Simulation summary

compound  symmetry  system  method  remark  result  experiment
Si5C2Ge2Sn  R3m  -  vdW-DF3-opt1  -  volume 17.5 Å³/atom  -
RuYSi  P4/nmm  in the YFeSi lattice  HSE06 hybrid DFT  -  density of states within about 0.2 eV of the Fermi level 0.465 states/eV per atom  -
Mo4TiSc  F-43m  in the ScHfMo4 lattice  SCAN  -  computed band gap 0.00 eV  -
Zn2CdMgTe4  I-4  -  r2SCAN meta-GGA  -  mean electronic relative permittivity 6.916; long-wavelength refractive index (mean over directions) 2.630  -
Pb4SSe2Te  R3m  (11-20) in-plane biaxial strain of +1.5%  DFT (PBEsol)  -  lowest optical phonon at the zone centre (negative if imaginary) 19.74 cm⁻¹  -
Zn2SiO4-II  -  -  DD-RSH-CAM+SOC  -  computed band gap 6.85 eV  Zn2SiO4 (willemite, R-3): band gap = 5.4 eV
Sc2Ti3Ir  R-3m  -  HSE06 hybrid DFT  -  energy of formation -0.40 eV/atom  -
GaNi2Nb  Fm-3m  in the VNi2Ga lattice  N12  -  lowest optical phonon at the zone centre (negative if imaginary) 182.8 cm⁻¹  -
ZnHgCd2S4  P-4m2  -  PET-MAD-S 1.6 (machine-learned potential)  -  energy of formation -0.71 eV/atom  -
Mg2SiTe4  I-42m  -  PET-MAD-S 1.6+D3(BJ) (machine-learned potential)  -  shear modulus (Hill average) 10.53 GPa; Young's modulus (Hill average) 27.80 GPa; elastic constant C11 40.41 GPa; elastic constant C12 13.39 GPa; elastic constant C13 23.49 GPa; elastic constant C33 30.70 GPa  -
Ag4Nb  I4/m  (001) in-plane biaxial strain of -2%  r2SCAN meta-GGA  without LO-TO splitting  top optical phonon 188 cm-1  -
CoTi3  Immm  applied [100]–[001] shear of +4.5%  HSE06 hybrid DFT  -  density of states within about 0.2 eV of the Fermi level 0.764 states/eV per atom; mean Fermi velocity 3.330 10⁵ m/s; energy relative to the unstrained cell 6.731 meV/atom; shear stress 3.242 GPa  -